Simulation summary

## decomposition of SiH2I2* to SiH2I* + I* over silicon-terminated NbSi2(10-12) with preadsorbed bromine (6.5 atoms/nm²), in-plane cell area 1.53 nm²
harmonic transition-state theory on optB88-vdW//rev-vdW-DF2 results
remark: the same calculation in rev-vdW-DF2 missed its lab check on clean surfaces' barriers; the surface itself rearranges; the layer rearranges into a higher form than its reference, and a lower one may exist; the barrier may be too low, as DFT didn't follow the whole path
log10(k_1/s⁻¹), forward step, T = 200 °C: -5.7
log10(k_1/s⁻¹), forward step, T = 300 °C: -2.6
log10(k_1/s⁻¹), forward step, T = 400 °C: -0.5
log10(k_rev/s⁻¹) at 300 °C, per site at unit coverages: 0.6
log10 of the reactive sticking coefficient at 300 °C, neglecting site blocking by the layer: -14.7

## α-quartz SiO2 (P3221, trigonal), S-P pair (S_O–P_Si), charge 0, spin 1/2, about C1 symmetry, nucleus: Si with 4 O at 1.61 to 1.63 Å, 3.09 Å from the atom with the most spin
DD-PBE0 on HSE06 geometries results
remark: this charge is never the stable one; the isotropic part lacks core polarization
²⁹Si isotropic hyperfine coupling constant: -14.6 MHz
²⁹Si anisotropic hyperfine parameter b (with A∥ = a + 2b): -0.97 MHz

## additional iridium atom in the amorphous Ta2O5 matrix, charge +1 e, most stable site in each amorphous cell, cell-averaged
DFT-r2SCAN results
remark: this method missed its lab check; a learned potential made the glass
nearest-neighbour distance from Ir: 1.98 Å

## o-HfO2 (Pca21, orthorhombic), O-H pair (O_i–H_i), charge -3, C1 symmetry, local vibrational mode: the 3rd highest of 4
DFT-r2SCAN results
harmonic wavenumber: 1005 cm^-1
vibrational wavenumber in the harmonic approximation using a cell with 96 sites and a single k point: 1013 cm^-1
harmonic wavenumber after ¹⁶O → ¹⁸O isotopic substitution of the defect's oxygen: 1003 cm^-1

## planar-constrained hexagonal h-AlN with 8.33% of the cations replaced by Ca and 8.33% by Hf, on a wurtzite-phase (0001) template at -3% epitaxial strain, single quasirandom Al40Ca4Hf4N48 supercell
r²SCAN+rVV10 results
effective coordination number (ECN) of Al: 3.3
average bond length of Al: 1.788 Å
effective coordination number (ECN) of Ca: 4.0
average bond length of Ca: 2.154 Å
effective coordination number (ECN) of Hf: 4.0
average bond length of Hf: 2.004 Å

## monoclinic ZrO2, Ba replacing Zr (Ba_Zr), spin magnetic moments of 2 and 1 μB in charge states +2 and +1, respectively
HISS results
remark: the same atoms are lower as another defect; such values missed their lab check
effective phonon energy ħΩ in charge state +2, along the +2/+1 configuration coordinate: 33 meV
lattice relaxation energy in charge state +1, starting from the relaxed structure of charge state +2: 1.56 eV
Huang–Rhys S of the final charge state +1 after a vertical transition at the geometry of charge state +2: 38
effective phonon energy ħΩ in charge state +1, along the +2/+1 configuration coordinate: 37 meV
emission linewidth at 0 K for electron capture by the +2 charge state: 0.62 eV

## Si(111) fully capped with H on top Si sites, 5.2 nm⁻² of which have been exchanged for Cl, one impact of a neutral 25 eV Ar atom, polar angle 0°, aim 0.1 Å from highest Si, trajectory clearing H at 1.5 Å above the top by 0.10 Å and Si at the top by 0.10 Å, T_slab = 0 K, depth origin at the host's highest atom, positive downward
r²SCAN molecular dynamics results
remark: one trajectory, not a mean
E_kin,slab(t = 1.2 fs): 0.00 eV
E_kin,slab(t = 7.1 fs): 0.00 eV
E_kin,slab(t = 13 fs): 0.03 eV
E_kin,slab(t = 19 fs): 0.47 eV
E_kin,slab(t = 22.2 fs): 2.38 eV
E_kin,slab(t = 26.2 fs): 9.29 eV

## amorphous InGaZnO4 surface with 6.9 OH groups per nm², band of the symmetric Zr-O stretch of OH bonded to In and Zr (one mode per cell) at the reacting site after the step O-ZrCl3* + H2O → O-ZrCl2(OH)* + HCl (earlier: ZrCl4 binds at O-H and loses Cl as HCl), in-plane cell area of 1.2 nm²
DFT-PBEsol results
remark: one small patch, and a learned potential made the glass; other bonds also changed, which the equation doesn't show; the product may have lower forms
average bond length for the stretching mode: 2.058 Å

## adsorbate-free Au(111), reaction WCl5 → WCl4* + Cl* (dissociative adsorption), A = 1.16 nm² per surface cell
transition-state theory on r²SCAN+rVV10 results
remark: this method missed its lab check on barriers
log₁₀ of the first-order rate constant for reaction from the adsorbed state, in s⁻¹, at 100 °C: 5.7
log₁₀ of the first-order rate constant for reaction from the adsorbed state, in s⁻¹, at 200 °C: 7.1
log₁₀ of the first-order rate constant for reaction from the adsorbed state, in s⁻¹, at 300 °C: 8.0
log₁₀ of the first-order rate constant for reaction from the adsorbed state, in s⁻¹, at 400 °C: 8.6

## Rh_Cu in the outermost atomic layer of Cu(111)
rev-vdW-DF2 results
height h of Rh above the top atoms of the bare surface: 0.03 Å
Rh displacement from the ideal lattice site: 0.03 Å
r(Rh–nearest Cu): 2.56 Å
partial charge on Rh from Bader analysis: -0.36 e
maximum host-atom displacement: 0.04 Å

## GaN, N-Mn pair (N_i–Mn_Ga), charge -1, spin 2, about Cs symmetry, nucleus: Mn with 5 N at 1.92 to 2.12 Å, part of the defect and with the most spin
DD-PBE0 on HSE06 geometries results
remark: not checked against measurements
⁵⁵Mn NQCC (eQV_zz/h): 28.8 MHz

## wurtzite AlN (P63mc), Mg on Al's site next to Mg on Al's site, in its lowest form at each charge
DD-r²SCAN results
remark: not checked against measurements
lowest eigenvalue of the elastic dipole tensor in charge state 0 (positive for lattice expansion): 5.6 eV
middle principal value of the elastic dipole tensor P_ij at q = 0 (positive = expands the crystal): 19.7 eV
highest principal component of the elastic dipole tensor, P_max (charge state 0, positive for expansion of the host): 20.4 eV

## Ge(100)-2×1 with both atoms of every dimer capped by a single H, reaction Ge-H* + GaMe3 → Ge-GaMe2* + CH4 (ligand exchange on a hydrogen-ended surface), A = 1.28 nm² per surface cell
r²SCAN+rVV10 results
remark: not checked against measurements
ΔE_ads before reaction (negative if bound): -0.52 eV
reaction energy with both reactants and products at infinite separation: -1.13 eV
ΔE_rxn from the separated reactants to the adsorbed products, prior to desorption: -1.30 eV
E_des (product): 0.16 eV

## transition state of the gas-phase ligand metathesis of PtF6 with BCl3 yielding PtClF5 and BCl2F, on the triplet potential energy surface, elementary step 1 of 2
ωB97X-D3(BJ) results
d(B–F) for the bond formed by the reaction: 1.42 Å
boron-fluorine bond order from Mayer analysis for the bond that the reaction forms: 0.86

## gaseous Mg(NH2)(NHtBu), name: amido(tert-butylamido)magnesium
binary-encounter-Bethe (BEB) theory on G0W0 levels//ωB97X-D3(BJ) results
remark: not checked against measurements
total electron ionization cross section at 50 eV: 19.7 Å²
total electron ionization cross section at 70 eV: 20.6 Å²
total electron ionization cross section at 100 eV: 19.8 Å²
total electron ionization cross section at 200 eV: 15.4 Å²
total electron ionization cross section at 500 eV: 8.94 Å²
total electron ionization cross section at 1000 eV: 5.38 Å²

## amorphous Ti45N30O25, melt-quenched
r²SCAN on PBEsol geometries results
remark: a learned potential made the glass
DOS(E_F): 0.40 states/(eV atom)

## [Ti(C6H4O2)2(OH)(H2O)]⁻ in aqueous solution, distorted octahedral, singlet, ligand bound by 4 phenolic O; ligand, in any protonation state: catecholate
B3LYP-D4/C-PCM with no outer waters results
O–H bond length for the most positively charged H: 0.971 Å
ZPE: 555.8 kJ mol⁻¹
coordination number of Ti: 6

## anatase TiO2 co-doped with 2 La and 1 W on Ti sites per 16 formula units, most stable of the configurations tested, unstressed, P1 space group
r²SCAN+rVV10 results
remark: not checked against measurements
ECN of W: 5.6
largest W displacement magnitude u_max from ideal positions: 0.42 Å
average La bond length: 2.331 Å
shortest La bond length: 2.218 Å
ECN of La: 5.6
largest La displacement magnitude u_max from ideal positions: 0.19 Å

## WN (Pm-3m), Fe on N's site
RPBE on r²SCAN geometries results
remark: not checked against measurements
Fe impurity formation energy, referenced to bulk Fe and N2: 2.15 eV

## cubic diamond (C), C-Ge pair (C_i–Ge_C), charge +1, C1 but nearly Cs symmetry, local vibrational mode: the highest of 3 found about its light atoms, mainly a stretch of C-C
DFT-r2SCAN results
harmonic vibrational frequency shift on substituting ¹³C for the defect's ¹²C: -37.0 cm^-1
Δω_harm (¹²C→¹³C, one C at 1.30 Å from defect C): -30.1 cm^-1

## adsorbate-free InP(111)A in its (2×2) phase, reaction InCH3(g) → InCH3* (adsorption of a growth species), A = 1.80 nm² per surface cell
r²SCAN+rVV10 results
remark: not checked against measurements
adsorbate binding energy E_b (negative if bound): -1.88 eV

## HCOOH* → CHOH* + O* on Ru(10-15) precovered with 8.9 CO/nm², in-plane cell area 1.35 nm²
harmonic transition-state theory on optB88-vdW//rev-vdW-DF2 results
remark: the same calculation in rev-vdW-DF2 missed its lab check on clean surfaces' barriers; the layer rearranges into a higher form than its reference, and a lower one may exist; the barrier may be too high, as the path starts above the reactants' lowest state; the search may have missed a lower arrangement of the layer
log10(k_1/s⁻¹), forward step, T = 200 °C: -2.4
log10(k_1/s⁻¹), forward step, T = 300 °C: 0.2
log10(k_1/s⁻¹), forward step, T = 400 °C: 2.0
log10(k_rev/s⁻¹) at 300 °C, per site at unit coverages: 3.8

## AlAs (001) (clean, c(4x4) beta reconstruction), reaction H2(g) → H* + H* (dissociative adsorption) at the two atoms of one dimer (bare As and bare As), dimer at the centre of its block, simulation cell of 1.28 nm²
transition-state theory on r²SCAN+rVV10 results
remark: this method missed its lab check on barriers
log10 of the number of barrier crossings per second per free site from the gas at 1 Torr, 400 °C: -11.1
log10 of the number of barrier crossings per second per free site from the gas at 1 Torr, 550 °C: -8.3
log10 of the number of barrier crossings per second per free site from the gas at 1 Torr, 700 °C: -6.4

## bond scission in adsorbed CH2CHCCH yielding CH2CHCC* + H* on the Si/Ti-terminated (131) plane of the C54 polymorph of TiSi2 (Miller indices for a < b < c)
RPBE//rev-vdW-DF2 results
remark: not checked against measurements
ΔE_rxn (species adsorbed separately): 0.31 eV

## t-Hf0.5Zr0.5O2 (P42/nmc) with 3.12% N on the anion sites and 1.56% compensating O vacancies (per O site), epitaxially strained to the (111) plane of the polar phase at 0% biaxial strain, in its own lowest-energy orientation, single Hf16Zr16O61N2 SQS
r²SCAN+rVV10 results
effective coordination number (ECN) of Hf: 6.6
average bond length of Hf: 2.139 Å
effective coordination number (ECN) of Zr: 6.7
average bond length of Zr: 2.160 Å
effective coordination number (ECN) of O: 3.4
average bond length of O: 2.149 Å

## reaction MoCp2Cl2* → MoCp2Cl* + Cl* on Mo(110) precovered with 11.4 Si per nm², in-plane cell area 1.75 nm²
optB88-vdW//rev-vdW-DF2 results
remark: the same calculation in rev-vdW-DF2 missed its lab check on clean surfaces' barriers; the surface itself rearranges
reaction barrier measured from the adsorbed reactant: 0.20 eV

## crystalline InAlP2 (P-4m2) with 6.8×10²⁰ cm⁻³ of Cd impurities at 6.25% Al-site occupancy, ordered alloy, neutral dopants in a periodic supercell, undoped r2SCAN lattice parameters, without SOC
LAK on r²SCAN geometries results
remark: not checked against measurements
band-unfolding weight on the Fermi surface: 69 %
Cd-projected weight of the band at E_F: 4.8 %
band weight on replaced host atom (undoped, at FS): 0.4 %

## reaction Ir(acac)(CO)2* + O* → Ir(CH3C(O)CC(CH3)O)(CO)2* + OH* on Ir(211) precovered with 7.7 O per nm², 1.82 nm² cell, acac: acetylacetonate
rev-vdW-DF2 results
C-H separation at the saddle point for the dissociating bond: 1.37 Å
H···O distance in the TS geometry (bond making): 1.24 Å
ν‡ (magnitude of the imaginary frequency, fixed slab): 1268 cm^-1
q_Bader(ads) at the TS: -0.66 e

## amorphous In-Ga-Zn oxide (In:Ga:Zn = 1:1:2), O atom (bonded to 1 Ga and 2 Zn; 2.93 Å from the defect) at an O vacancy (charge 0; the missing O was bonded to 1 Ga and 2 Zn; nearest metals Zn at 1.6 Å, Ga at 1.6 Å, Zn at 2.1 Å, Zn at 3.3 Å and Ga at 3.3 Å)
HSE06 on r²SCAN geometries results
remark: such values missed their lab check; a learned potential made the glass; includes a lasting rearrangement of the glass
C_Q(¹⁷O): 3.97 MHz

## gas-phase ion-pair formation e⁻ + Ti(CH2Ph)Cl3 → TiCl3⁻ + CH2Ph⁺ + e⁻
r²SCAN-D4//ωB97X-D3(BJ) results
remark: not checked against measurements
0 K thermochemical threshold energy: 7.43 eV

## a single Pt adatom on monolayer h-BN under 1.5% of biaxial tension
rev-vdW-DF2 results
remark: the same calculation in r2SCAN+rVV10 missed its lab check on barriers
adatom migration barrier for hopping in the most favorable direction: 0.744 eV

## amorphous oxide of Ga and Zn in the atomic ratio 1:1, O atom (bonded to 1 Ga and 2 Zn at 1.80 to 1.97 Å), quenched sample no. 8, free of defects
DFT-r2SCAN results
remark: such values missed their lab check; a learned potential made the glass
C_Q(¹⁷O): 4.85 MHz
electric field gradient asymmetry parameter: 0.51